Computed values

Y2MgCu2 (1 1 0) (space group P4/mbm, #127), top layer half a layer of Mg, then Y
functional: r2SCAN
change in distance of the outermost Mg atoms from the slab midplane on relaxation: -0.27 Å

Mo2N (space group I4_1/amd, #141), isolated Mn solute atom
functional: r2SCAN
remark: it replaces Mo
solution energy at the solubility limit: 0.18 eV
relaxation volume ΔV_rel: -0.8 Å³ per solute atom
impurity moment μ_imp: 3.3 Bohr magnetons

tetragonal AgTaO3 (2 0 1), top layer half a layer of AgO, then O
functional: r2SCAN
occupied surface-state level above the bulk VBM: 0.15 eV
isotropic surface stress f (tensile positive): -0.5 N/m

monoclinic ZrO2 (space group P2_1/c, #14), complex of a N substitutional on O and a F substitutional on O
functional: r2SCAN
metastable charge-state transition level (3+/4+) referenced to the VBM: 0.37 eV
metastable charge-state transition level (2+/3+) referenced to the VBM: 1.03 eV
metastable charge-state transition level (+/2+) referenced to the VBM: 0.92 eV
metastable charge-state transition level (0/+) referenced to the VBM: 0.68 eV